Calculated properties

(11-23)-oriented Sc2B2S surface (P-6m2); r2SCAN; surface energy per unit area 1.67 J/m^2